Computed values

bare Si(100), with buckled dimers (p(2×2)), B atom (bonded to 3 H, and to 2 Si of the surface) of intact adsorbed BH3, coverage 0.85 per nm²
functional: PBEsol ΔSCF on r²SCAN+rVV10 geometries
remark: not checked against measurements; partly dissociated, with a bond stretched by over 18%
shift in B 1s core ionisation energy relative to boron attached to 3 H in BH₃ gas: -4.50 eV

c-boron nitride, nitrogen vacancy defect (v_N), charge +1, atom: B with 3 N at 1.52 Å, 1.7 Å from the defect
functional: r²SCAN ΔSCF
remark: such values missed their lab check, which had only other elements
ΔE_B(B 1s) relative to the perfect crystal: 0.22 eV
initial-state component of the boron 1s XPS chemical shift, referenced to the defect-free host: 1.06 eV
final-state term of the B 1s CLS (referenced to the defect-free bulk): -0.84 eV

bare Co(0001) slab, B atom (in B2H5; bonded to 3 H and B, and to 3 Co of the surface; one of 2 alike) of reacted B2H6 (split into B2H5 (on Co) and H (on Co)), surface coverage 1.19 nm⁻²
functional: RPBE ΔSCF on r²SCAN+rVV10 geometries
remark: not checked against measurements; other products may be lower
B 1s core-level shift (CLS) referenced to B with 4 H and one B as neighbors in the free B₂H₆ molecule, with the surface's pre-adsorption work function added: -3.32 eV

bare Cu(111) slab, B atom (bonded to 3 Br, and to 3 Cu of the surface) of intact adsorbed BBr3, surface coverage 1.14 nm⁻²
functional: r²SCAN ΔSCF on r²SCAN+rVV10 geometries
remark: not checked against measurements; at best metastable, as a reacted form is lower
boron 1s core-electron binding energy shift (ΔCEBE) from B bonded to 3 Br in gaseous BBr₃, after addition of the work function of the surface without adsorbate: -3.15 eV
initial-state component of the B 1s XPS chemical shift with respect to B coordinated by 3 Br in gaseous BBr₃, after addition of the adsorbate-free substrate's work function: -0.24 eV
core-hole relaxation component of the boron 1s binding energy shift relative to B bonded to 3 Br in an isolated BBr₃ molecule, vacuum-aligned by adding the work function of the adsorbate-free slab: -2.91 eV

am-Al₂O₃ with a surface F concentration of 7.2 at./nm², B atom (bonded to 3 Cl, and to O of the surface) of intact adsorbed BCl3, surface coverage 0.90 nm⁻²
functional: HSE06 ΔSCF on r²SCAN+rVV10 geometries
remark: not checked against measurements; one small patch, and a learned potential made the glass; the surface is metastable, as it has a lower form; partly dissociated, with a bond stretched by over 18%; at best metastable, as a reacted form is lower; a bond of the surface opens
shift in B 1s core ionisation energy relative to boron attached to 3 Cl in BCl₃ gas: -0.54 eV

4H-silicon carbide, boron at the carbon position paired with phosphorus at the silicon position (B_C–P_Si), 4H polytype, charge 0, on the C site with 4 Si at 1.89 Å and the Si site with 4 C at 1.88 to 1.89 Å, atom: B with 1 P at 1.85 Å and 3 Si at 1.94 Å, part of the defect
functional: HSE06 ΔSCF on r²SCAN geometries
remark: such values missed their lab check, which had only other elements
B 1s binding energy minus that of boron substituting for silicon in charge state -1: -2.83 eV

Ru(0001) with one hcp-bound O atom per four top-layer Ru atoms (2×2 periodicity), B atom (in BCl2; bonded to 2 Cl, and to O of the surface) of reacted BCl3 (split into BCl2 (on O and Ru) and Cl (on Ru)), surface coverage 0.99 nm⁻²
functional: RPBE ΔSCF on r²SCAN+rVV10 geometries
remark: not checked against measurements; other products may be lower
boron 1s core-electron binding energy shift (ΔCEBE) from B bonded to 3 Cl in gaseous BCl₃, after addition of the work function of the surface without adsorbate: -3.44 eV

alpha-quartz SiO2 in P3221, B on Si's site next to F on O's site, charge 0, atom: B with 3 O at 1.36 to 1.37 Å, part of the defect
functional: PBEsol ΔSCF on r²SCAN geometries
remark: such values missed their lab check, which had only other elements
B 1s binding energy minus that of boron substituting for silicon in charge state -1: 1.40 eV

TiSi₂(001) (Strukturbericht C54, clean surface), B atom (bonded to 4 H and B) of intact adsorbed B2H6, surface coverage 0.64 nm⁻²
functional: r²SCAN ΔSCF on r²SCAN+rVV10 geometries
remark: not checked against measurements; the thin slab distorts; the surface is metastable, as it has a lower form; at best metastable, as a reacted form is lower; a charge-transfer final state, so the main line may lie higher
B 1s core-level shift (CLS) referenced to B with 4 H and one B as neighbors in the free B₂H₆ molecule, with the surface's pre-adsorption work function added: -3.51 eV
final-state contribution to the B 1s core-level shift relative to B bonded to 4 H and B in gas-phase B₂H₆ after adding the work function of the adsorbate-free surface: -3.64 eV

bare RuAl(110), B atom (bonded to 3 F, and to 2 Ru of the surface) of intact adsorbed BF3, coverage 1.00 per nm²
functional: RPBE ΔSCF on r²SCAN+rVV10 geometries
remark: not checked against measurements
boron 1s core-electron binding energy shift (ΔCEBE) from B bonded to 3 F in gaseous BF₃, after addition of the work function of the surface without adsorbate: -5.22 eV

h-BN on monolayer WSe2, B atom (bonded to 3 N at 1.44 Å; 5.1 Å into the h-BN from the interface) in a stack
functional: PBEsol ΔSCF on HSE06+D3(BJ) geometries
remark: atoms' shifts narrowly missed their lab check; one small model of the interface
core-level B 1s binding-energy shift (relative to the mean line inside the h-BN): 0.00 eV
initial-state part of the B 1s shift (relative to the mean line inside the h-BN): 0.00 eV
final-state (screening) part of the B 1s shift (relative to the mean line inside the h-BN): 0.00 eV

cubic boron arsenide, carbon at the arsenic position (C_As), charge -1, atom: B with 4 As at 2.06 to 2.07 Å, 4.0 Å from the defect
functional: HSE06 ΔSCF on r²SCAN geometries
remark: such values missed their lab check, which had only other elements
ΔE_B(B 1s) relative to the perfect crystal: -0.45 eV

w-aluminum nitride, boron at the aluminum position paired with a nitrogen self-interstitial (B_Al–Nᵢ), charge +3, atom: B with 3 N at 1.45 to 1.48 Å, part of the defect
functional: PBEsol ΔSCF on r²SCAN geometries
remark: such values missed their lab check, which had only other elements
B 1s binding energy minus that of boron substituting for aluminum in charge state 0: 1.47 eV

bare cubic TaN(100), distorted, B atom (in B2H6; bonded to 3 H, and to N and Ta of the surface) of reacted B2H6 (rearranged), coverage 0.65 per nm²
functional: r²SCAN ΔSCF on r²SCAN+rVV10 geometries
remark: not checked against measurements; the thin slab distorts; the surface is metastable, as it has a lower form; the slab is probably too thin, so it may be 0.4 eV off; other products may be lower
B 1s core-level shift (CLS) referenced to B with 4 H and one B as neighbors in the free B₂H₆ molecule, with the surface's pre-adsorption work function added: -2.79 eV
initial-state (IS) contribution to the B 1s core-electron binding energy (CEBE) shift from B coordinated by 4 H and one B in gaseous B₂H₆, corrected by adding the adsorbate-free substrate's work function: 0.31 eV
final-state contribution to the B 1s core-level shift relative to B bonded to 4 H and B in gas-phase B₂H₆ after adding the work function of the adsorbate-free surface: -3.10 eV

bare Rh(111) slab, B atom (bonded to 3 C, and to 3 Rh of the surface) of intact adsorbed BMe3, surface coverage 1.01 nm⁻²
functional: RPBE ΔSCF on r²SCAN+rVV10 geometries
remark: not checked against measurements
core-level B 1s binding-energy shift (relative to B bonded to 3 C in gaseous BMe3, after adding the adsorbate-free surface's work function): -2.14 eV

cubic gallium arsenide, boron at the gallium position paired with the hydrogen interstitial (B_Ga–Hᵢ), charge +1, atom: B with 4 As at 2.14 to 2.17 Å, part of the defect
functional: PBEsol ΔSCF on r²SCAN geometries
remark: such values missed their lab check, which had only other elements; one k-point can split like atoms by about 0.3 eV
B 1s binding energy minus that of boron substituting for gallium in charge state 0: 0.19 eV